Calculated properties

Within r2SCAN, Ni2Co3 in I4/mmm is found to have an E_form of 0.06 eV/atom.

Within r2SCAN, CoNiW2Sb4 in P-3m1 is found to have an E_form of 0.28 eV/atom.

Within PBEsol, YCo4Sn in Cmmm is found to have an E_form of -0.17 eV/atom.

Cd2Hg2ZnTe5 in Cm was studied in r2SCAN, where its E_form equals -0.41 eV/atom.